According to MACE-MPA-0 (machine-learned potential), the (110) surface of rock-salt RbBr in Fm-3m (12.1 Å film) has a surface energy of 0.3 J/m2.

At the GGA-PBEsol level, ZrOS(001) in P2_13 (film thickness 8.5 Å) shows a surface energy of 1.5 J/m2.

According to SevenNet-l3i5 (machine-learned potential), FeB-type LaSi(001) in Pnma (film thickness 11.9 Å) has a surface energy of 0.8 J/m2.

At the MACE-MPA-0 (machine-learned potential) level, HgZnSSe(11-20) in R3m (film thickness 12.2 Å) shows a surface energy of 0.2 J/m2.

According to LDA, Si3CGe2(11-20) in P3m1 (film thickness 5.4 Å) has a surface energy of 0.9 J/m2.

According to PW91, RuIr2(0001) in P-3m1 (film thickness 6.7 Å) (remark: doubtful: it includes the strain energy of another functional's geometry) has a surface energy of 2.0 J/m2.

At the SevenNet-0 (machine-learned potential) level, Na5ClBr4(100) in I4/mmm (film thickness 8.4 Å) shows a surface energy of 0.3 J/m2.

At the GGA-PBE level, Ti5C2N3(100) in C2/m (film thickness 8.7 Å) shows a surface energy of 3.8 J/m2.